Simulation summary

We ran PBE0-D3(BJ)//ωB97X-D3(BJ) on the gas-phase ion-pair formation e⁻ + Ga(OiPr)2 → Ga(OiPr)⁺ + OiPr⁻ + e⁻ (remark: not checked against measurements) and found that its thermodynamic threshold energy at 0 K is 8.58 eV.
When the gas-phase dissociative ionization e⁻ + Ru(CO)(PH3) → Ru(CO)⁺ + PH3 + 2 e⁻ is calculated with CCSD(T)//ωB97X-D3(BJ) (remark: not checked against measurements; a ground state's spin is unsure), the thermodynamic threshold energy at 0 K is 8.81 eV.